Calculated properties

| Crystal | Space group | System | Theory | Remark | Result |
|---|---|---|---|---|---|
| Hf3Ti2CN4 | No. 160 | - | TPSS | doubtful: it includes the strain energy of another functional's geometry | ΔE_f -1.67 eV atom⁻¹ |
| LaY3O6 | No. 148 | ordered R3 structure with 12% unlike-atom pairs | MACE-MPA-0 (machine-learned potential) | - | mean atomic volume 15.6 Å3/atom |